compound	symmetry	method	E_form [eV per atom]
Mg5S3Se2	R3m	DFT (PBEsol)	-1.33